DFT results

Ba3Ca2Au4 (space group C2/m) | r²SCAN | worst-axis resistivity scaling figure of merit ρ0 × λ 35.9 ×10⁻¹⁶ Ω m²
Al6Hf3V2 (space group #59) | r²SCAN | worst-axis resistivity scaling figure of merit ρ0 × λ 50.6 ×10⁻¹⁶ Ω m²
LaMg4Zn2 (space group Cmmm) | r²SCAN | worst-axis resistivity scaling figure of merit ρ0 × λ 18.5 ×10⁻¹⁶ Ω m²
Ti2Mn2C3 (space group C2/m) | r²SCAN | worst-axis resistivity scaling figure of merit ρ0 × λ 279 ×10⁻¹⁶ Ω m²